bixbyite Sc$_2$O$_3$, tungsten interstitial (W$_{i}$) by r²SCAN → net atomic charge of W from Bader analysis, defect charge state +6 3.02 e, net atomic charge of W from Bader analysis, defect charge state +5 2.68 e, net atomic charge of W from Bader analysis, defect charge state +4 2.33 e, net atomic charge of W from Bader analysis, defect charge state +3 1.86 e, net atomic charge of W from Bader analysis, defect charge state +1 1.19 e, net atomic charge of W from Bader analysis, defect charge state 0 0.81 e